DFT results

crystal & symmetry & case & functional & result \\
\hline
Ti₂YN₃ & P3̄m1, trigonal & cell parameters taken from YZr₂N₃ & r²SCAN+D3(BJ)-ATM & density of states N(E) averaged over approximately E_F ± 0.2 eV 0.399 states/eV per atom \\
NiMgP & P6₃/mmc, hexagonal & - & BLYP & density of states N(E) averaged over approximately E_F ± 0.2 eV 0.534 states/eV per atom \\
Sr2AuGe & Amm2 & - & PBEsol & density of states N(E) averaged over approximately E_F ± 0.2 eV 0.635 states/eV per atom; average Fermi velocity 3.418 10⁵ m/s; shear modulus (VRH average) 18.87 GPa; VRH Young's modulus 49.11 GPa; unscreened plasma energy averaged over polarisation directions 2.967 eV; product of resistivity and electron mean free path, averaged over directions 24.40 10⁻¹⁶ Ω m² \\
Ge5Si2C & P3m1 & -0.75% uniaxial strain along [11-20] & TASK & density of states N(E) averaged over approximately E_F ± 0.2 eV 0.053 states/eV per atom \\